Calculations on the etch step (*Ge)SiCl3 + Cl(g) → *Ge• + SiCl4(g) (Cl• breaking the last Si-Ge back bond, from the Si side; once the site has reacted with 2 Cl2) on Si0.5Ge0.5(100)-(2×1), with one Cl on each dimer atom (at a site where one Si atom starts bonded to Cl at 2.07, Cl at 2.07, Cl at 2.09, Cl at 2.68, Ge at 2.55 Å, 1.22 nm² cell) with HSE06-D3(BJ)//r²SCAN+rVV10 with a ωB97M-V cluster correction (remark: r2SCAN+rVV10 missed its lab check on barriers; includes the strain of a crowded layer; one random arrangement of the alloy; semilocal DFT tends to lower or remove radicals' barriers) yield an activation barrier (from the adsorbed state) of 0.72 eV.

Calculations on the reaction B(C2H5)3(g) + H* → B(C2H5)2* + C2H6(g) (exchange with a surface group; the molecule's C atom bonds to the surface group's H atom, and the rest of the molecule stays on the surface) at a surface Al atom on H-covered AlN(0001) (H on three top atoms in four, 1.00 nm² cell) with HSE06-D3(BJ)//r²SCAN+rVV10 (remark: not checked against measurements) yield an activation barrier (from the adsorbed state) of 1.31 eV, a transition-state energy (relative to the separated reactants) of 0.12 eV, a reverse barrier (from the adsorbed products) of 0.99 eV and an overall barrier (largest rise from any state to a later one, desorption included) of 1.31 eV.

With rev-vdW-DF2//r²SCAN+rVV10, we obtain for the reaction O-InMe2* + H2O2 → O-InMe(OMe)* + H2O (oxidant's insertion; following O-H* + InMe3 → O-InMe2* + CH4; the grafted In is bonded to one O and one OH of the surface) on α-cristobalite SiO$_{2}$(101) at a hydroxyl coverage of 4.9 nm⁻² (one OH per silanol Si) (1.63 nm² supercell) (remark: not checked against measurements; a higher saddle may lie on the way; other bonds change too) an activation barrier (from the adsorbed state) of 0.88 eV, a transition-state energy (relative to the separated reactants) of 0.09 eV and a reverse barrier (from an intermediate) of 4.20 eV.

With rev-vdW-DF2//r²SCAN+rVV10, we obtain for the reaction N2H4 → NH2* + NH2* (dissociative adsorption) on clean Pt(111) (1.07 nm² surface cell) (remark: r2SCAN+rVV10 missed its lab check on barriers; a structure isn't fully relaxed; its electronic state is in doubt) an activation barrier (from the adsorbed state) of 0.68 eV, a transition-state energy (relative to the separated reactants) of -0.81 eV and a reverse barrier of 0.24 eV.

Calculations on the reaction O-H* + Si2Cl6 → O-Si(SiCl3)Cl2* + HCl (first ligand exchange; SiCl3 = trichlorosilyl) on GaAs(110), with one OH on each top Ga and one H on each top As (1.35 nm² cell) with ωB97M-V//r²SCAN+rVV10 (remark: r2SCAN+rVV10 missed its lab check on barriers; a lower path may exist) yield an activation barrier (from the adsorbed state) of 0.24 eV, a transition-state energy (relative to the separated reactants) of -0.55 eV, a reverse barrier (from the adsorbed products) of 0.63 eV and an overall barrier (largest rise from any state to a later one, desorption included) of 0.24 eV.

Calculations on the etch step *Ta + *OH + HF(g) → *Ta-F + H2O(g) (HF turning OH into H2O) on amorphous Ta$_{2}$O$_{5}$ surface bearing 4.7 OH per square nanometer (Ta site with six starting O neighbours at 1.90, 1.90, 1.90, 2.04, 2.09, 2.10 Å, cell area 1.27 nm²) with RPBE//r²SCAN+rVV10 (remark: not checked against measurements; a higher saddle may lie on the way; one patch of a glass that a learned potential made; other bonds change too; the saddle covers only a later part of the step; the surface is metastable, as it has a lower form) yield an activation barrier (from the adsorbed state) of 0.74 eV.

With HSE06-D3(BJ)//r²SCAN+rVV10, we obtain for the reaction O-H* + SiMe3(NHSiMe3) → O-SiMe3* + SiMe3(NH2) (first ligand exchange) on hydroxylated monoclinic HfO2(-111), with 2.3 terminal OH and 2.3 bridging OH per nm² (1.31 nm² cell) (remark: r2SCAN+rVV10 missed its lab check on barriers; a higher saddle may lie on the way; a more strongly bound state lies off this path; other bonds change too; the barrier may be largely the molecule's release from another site) an activation barrier (from the adsorbed state) of 0.70 eV.

Calculations on the reaction Si-H* + SiH2(NEt2)2 → Si-NEt2* + SiH3(NEt2) (ligand's swap with surface hydrogen) on hydrogen-passivated Si(100)-2×1 surface with one H bonded to each dimer Si atom (1.18 nm² supercell) with r²SCAN+rVV10 (remark: not checked against measurements; a higher saddle may lie on the way; a lower path may exist; crowded by its periodic images) yield an activation barrier (from the adsorbed state) of 1.25 eV, a transition-state energy (relative to the separated reactants) of 0.61 eV, a reverse barrier (from the adsorbed products) of 0.99 eV and an overall barrier (largest rise from any state to a later one, desorption included) of 1.25 eV.

Calculations on the ligand transfer O* + MoF6 → O-MoF5* + F*, which hands F to a top Y atom (originally bonded to 5 O) on (111)-oriented bixbyite Y$_{2}$O$_{3}$ with a clean surface (1.94 nm² surface cell) with RPBE//r²SCAN+rVV10 (remark: not checked against measurements; a higher saddle may lie on the way; the barrier may be largely the molecule's release from another site) yield an activation barrier (from the adsorbed state) of 0.80 eV and a transition-state energy (relative to the separated reactants) of -1.00 eV.

Calculations on the reaction N-SiH(NH2)(NMe2)* + NH3 → N-SiH(NH2)2* + HNMe2 (co-reactant's ligand exchange; following N-H* + SiH(NMe2)3 → N-SiH(NMe2)2* + HNMe2 and then N-SiH(NMe2)2* + NH3 → N-SiH(NH2)(NMe2)* + HNMe2; the grafted Si is bonded to one NH of the surface) on β-Si3N4(0001) with 6.0 NH2 and 6.0 NH per nm² (1.50 nm² cell) with RPBE//r²SCAN+rVV10 (remark: r2SCAN+rVV10 missed its lab check on barriers) yield an activation barrier (from the adsorbed state) of 1.69 eV, a transition-state energy (relative to the separated reactants) of 1.62 eV and a reverse barrier (from the adsorbed products) of 1.61 eV.

With rev-vdW-DF2//r²SCAN+rVV10, we obtain for the reaction NH3(g) → NH2* + H* (dissociative adsorption; NH2 goes to the Ga atom and H to the N atom) at two bonded surface atoms (bare Ga and bare N) on clean (10$\bar{1}$0) surface of GaN strained in-plane by −1.5% (1.28 nm² surface cell) (remark: r2SCAN+rVV10 missed its lab check on barriers) an activation barrier (from the adsorbed state) of 0.88 eV and a transition-state energy (relative to the separated reactants) of -0.68 eV.

With RPBE//r²SCAN+rVV10, we obtain for the reaction WCl5 → WCl4* + Cl* (dissociative adsorption) on bare α-Al2O3(0001) (1.37 nm² supercell) (remark: r2SCAN+rVV10 missed its lab check on barriers) an activation barrier (from the adsorbed state) of 1.03 eV, a transition-state energy (relative to the separated reactants) of -0.88 eV and a reverse barrier of 0.48 eV.

With r²SCAN+rVV10, we obtain for the reaction AsH2C(CH3)3(g) → AsHC(CH3)3* + H* (dissociative adsorption) at two atoms of one trimer (bare As and bare As) on (2×2) reconstruction of clean InAs(111)B (1.92 nm² surface cell) (remark: this method missed its lab check on barriers) an activation barrier (from the adsorbed state) of 1.87 eV, a transition-state energy (relative to the separated reactants) of 1.43 eV, a reverse barrier of 1.81 eV and an overall barrier (largest rise from any state to a later one) of 1.87 eV.

Calculations on the reaction Al-O + NH3 → Al-NH2 + H-O of one molecule with one Al-O bond in glassy LaAlO$_{3}$ (at a 1.79 Å scissile bond chosen as representative, where the attacked aluminum has 4 O ligands and the leaving oxygen binds 2 Al and 1 La at 93° and 126° to the bond) with r²SCAN on r²SCAN+rVV10 geometries (remark: barely checked against measurements; a learned potential made the glass; other bonds change too; probably about 0.2 eV too low, to judge by coupled cluster on molecules; the search is unsure in glasses with a metal; includes the molecule's move from another atom, where it may react more easily; the attacked bond doesn't fully break) yield an activation barrier (from the molecule's lowest state beside the bond) of 1.21 eV.

With r²SCAN+rVV10, we obtain for the reaction OH* + NH3 → NH2* + H2O (surface group's replacement) on hydroxylated bixbyite In2O3(111), with 3.4 bridging OH per nm² (1.78 nm² cell) (remark: not checked against measurements; the barrier may be largely the molecule's release from another site) an activation barrier (from the adsorbed state) of 1.03 eV, a transition-state energy (relative to the separated reactants) of -0.09 eV, a reverse barrier (from the adsorbed products) of 0.40 eV and an overall barrier (largest rise from any state to a later one, desorption included) of 1.43 eV.

Calculations on the reaction Si-O + HCl → Si-Cl + H-O of one molecule with one Si-O bond in BSG dielectric containing four boron atoms per 15 silicon atoms (represented by Si$_{30}$B$_{8}$O$_{72}$) (bond with min. E$_{TS}$ among those tested) with PBE0-D3(BJ) on r²SCAN+rVV10 geometries (remark: barely checked against measurements; the glass is a bond-switching model; probably about 0.2 eV too low, to judge by coupled cluster on molecules) yield an activation barrier (from the molecule's lowest state beside the bond) of 1.07 eV.

Calculations on the etch step *TiI2 + *I → TiI3(g) (the Ti is an adatom, and takes I from the terrace) on Ti(0001) with 3.4 I per nm² on its terrace (1.19 nm² cell) with r²SCAN+rVV10 (remark: not checked against measurements; r2SCAN+rVV10's magnetism here may be an artefact; the saddle may be that of another motion) yield an activation barrier of 0.44 eV.

With rev-vdW-DF2//r²SCAN+rVV10, we obtain for the reaction WCl5 → WCl4* + Cl* (dissociative adsorption) on bare Pd(111) (1.05 nm² cell) (remark: r2SCAN+rVV10 missed its lab check on barriers; its electronic state is in doubt) an activation barrier (from the adsorbed state) of 0.12 eV, a transition-state energy (relative to the separated reactants) of -2.91 eV and a reverse barrier of 0.04 eV.

With HSE06-D3(BJ)//r²SCAN+rVV10 with a ωB97M-V cluster correction, we obtain for the etch step (*Ge)GeF3 → *GeF + GeF2(g) (GeF2 leaving; once the site has reacted with 2 HF) on slab of Ge(110) whose top-layer atoms are each capped with one H (1.36 nm² surface cell) (remark: r2SCAN+rVV10 missed its lab check on barriers) an activation barrier of 0.71 eV.

With r²SCAN+rVV10, we obtain for the ligand transfer F* + SiHCl(CH3)2 → Cl* + SiHF(CH3)2, which hands Cl to a top Al atom (originally bonded to 5 F) on α-AlF$_{3}$(11$\bar{2}$0) (1.39 nm² surface cell) (remark: this method missed its lab check on barriers; a lower path may exist) an activation barrier (from the adsorbed state) of 0.78 eV, a transition-state energy (relative to the separated reactants) of -0.27 eV and a reverse barrier (from the adsorbed products) of 0.46 eV.

Calculations on the reaction Ga(CH3)3(g) → Ga(CH3)2* + CH3* (dissociative adsorption; Ga(CH3)2 goes to the P atom and CH3 to the In atom) at two top atoms that face each other across a trough (bare In and bare P) on bare InP(110) (1.47 nm² supercell) with HSE06-D3(BJ)//r²SCAN+rVV10 (remark: r2SCAN+rVV10 missed its lab check on barriers) yield an activation barrier (from the adsorbed state) of 0.07 eV, a transition-state energy (relative to the separated reactants) of -1.25 eV, a reverse barrier of 0.03 eV and an overall barrier (largest rise from any state to a later one) of 0.07 eV.

With rev-vdW-DF2//r²SCAN+rVV10, we obtain for the reaction O-H* + Ti(NMe2)4 → O-Ti(NMe2)3* + HNMe2 (first ligand exchange) on hydroxylated β-Ga2O3(010), with 5.8 terminal OH and 5.8 bridging OH per nm² (1.37 nm² cell) (remark: r2SCAN+rVV10 missed its lab check on barriers; a lower path may exist) an activation barrier (from the adsorbed state) of 0.07 eV, a transition-state energy (relative to the separated reactants) of -0.86 eV, a reverse barrier (from the adsorbed products) of 0.71 eV and an overall barrier (largest rise from any state to a later one, desorption included) of 0.39 eV.

Calculations on the reaction F* + H* → HF(g) (recombinative desorption) at the two atoms of one dimer (Ge-F and Sn-H) on otherwise H-passivated Ge(001)-2×1 surface (2.56 nm² surface cell) with rev-vdW-DF2//r²SCAN+rVV10 (remark: r2SCAN+rVV10 missed its lab check on barriers) yield an activation barrier of 1.43 eV and a reverse barrier (from the adsorbed products) of 0.61 eV.

With r²SCAN on r²SCAN+rVV10 geometries, we obtain for the reaction Si-O + H2S → Si-SH + H-O of one molecule with one Si-O bond in B/P co-doped amorphous silica (3 B and 2 P per 14 Si, Si$_{28}$B$_{6}$P$_{4}$O$_{75}$ supercell) (bond with min. E$_{TS}$ among those tested) (remark: barely checked against measurements; the glass is a bond-switching model; probably about 0.2 eV too low, to judge by coupled cluster on molecules) an activation barrier (from the molecule's lowest state beside the bond) of 1.23 eV.

With RPBE//r²SCAN+rVV10, we obtain for the reaction O-H* + Zr(OMe)4 → O-Zr(OMe)3* + MeOH (first ligand exchange) on hydroxylated monoclinic ZrO2(-111), with 4.5 bridging OH per nm² (1.33 nm² cell) (remark: r2SCAN+rVV10 missed its lab check on barriers) an activation barrier (from the adsorbed state) of 0.40 eV, a transition-state energy (relative to the separated reactants) of -0.86 eV, a reverse barrier (from the adsorbed products) of 0.16 eV and an overall barrier (largest rise from any state to a later one, desorption included) of 0.40 eV.

Calculations on the etch step (*NH)2(*O)Si(OH) + HF(g) → (*NH)2SiF(OH) + *OH (HF breaking the Si-O back bond, with a neighbouring group of the surface as the proton's relay) on NH$_{2}$/OH/NH-terminated a-Si$_{2}$N$_{2}$O (1.7, 3.4 and 3.4 groups/nm², respectively) (cleavage of the 1.66 Å bond of the Si initially coordinated by O at 1.62 and 1.66 Å and N at 1.70 and 1.73 Å, cell area 1.18 nm²) with rev-vdW-DF2//r²SCAN+rVV10 (remark: r2SCAN+rVV10 missed its lab check on barriers; a higher saddle may lie on the way; its edge-sharing tetrahedra may be unusually reactive; one patch of a glass that a learned potential made; one site of one small amorphous model; the saddle covers only a later part of the step; the surface is metastable, as it has a lower form) yield an activation barrier (from the adsorbed state) of 2.31 eV.

With r²SCAN+rVV10, we obtain for the reaction Si-OH + HBr → Si-Br + H2O of one molecule with one Si-OH bond in amorphous SiO2 with one OH group to six Si (modelled as Si36O75H6) (at the bond with the lowest transition state found) (remark: barely checked against measurements; the glass is a bond-switching model; probably about 0.2 eV too low, to judge by coupled cluster on molecules) an activation barrier (from the molecule's lowest state beside the bond) of 0.78 eV.

With ωB97M-V//r²SCAN+rVV10, we obtain for the reaction C2H5* + H* → C2H6(g) (recombinative desorption) at two bonded surface atoms (In-C2H5 and Sb-H) on otherwise adsorbate-free InSb(110) surface (1.80 nm² surface cell) (remark: r2SCAN+rVV10 missed its lab check on barriers) an activation barrier of 1.54 eV and a reverse barrier (from the adsorbed products) of 2.45 eV.